{"formula": "SrCa2Ti2O7", "sg": "Cmc21", "xc": "r2SCAN", "ρ [g/cm^3]": 4.25, "atomization energy per atom [eV/atom]": 6.34}